Simulation summary

| Compound | Symmetry | Case | Functional | Result |
|---|---|---|---|---|
| CaLiAs | P-62m | (10-10) surface, 6.2 Å film | PBE | mean distance to the closest neighbouring atom 2.738 Å; film thickness measured between the outermost atomic centers 5.072 Å; shortest interatomic distance d_min 2.665 Å |
| H2 Li1 O2 P1 | C2/m, No. 12 | 2D slab, 1 ML | PBE+D3(BJ) | calculated band gap 5.39 eV |
| Ga2Al2P3N | I-42m | - | LDA | electron band mass 0.20 m₀ |
| In2TeSe | P3m1 | - | SevenNet-0+D3(BJ) (machine-learned potential) | lowest zone-center optical phonon frequency (negative if imaginary) 12.42 cm⁻¹ |